First-principles data

KAuSe2 [P4/mbm]
functional: r2SCAN + SOC
remark: The undoped crystal's own electrons and holes change the coefficient by 10 μV/K or more up to 10¹⁹ per cm³ at 900 K, and the second set's often at heavier doping and lower temperature too. Those values, of which some even have their sign reversed, hang on the gap, and on giving electrons and holes the same relaxation time. r2SCAN usually makes a gap too narrow. HSE06 gives these bands a gap of 1.60 eV
intrinsic S at T = 600 K (DOS scattering model): 57 μV K⁻¹
intrinsic S at T = 900 K (DOS scattering model): -53 μV K⁻¹